DFT results

At the PBE+D3(BJ) level, rock-salt ZnO [Fm-3m] shows an E_f of -1.3 eV per atom. When ZnO (wurtzite, P63mc) is measured, the formation enthalpy is -83.17 kcal/mol.
At the PET-OMat-S (machine-learned potential) level, ordered Ge0.125Si0.875C [No. 156] shows an E_f of -0.2 eV per atom.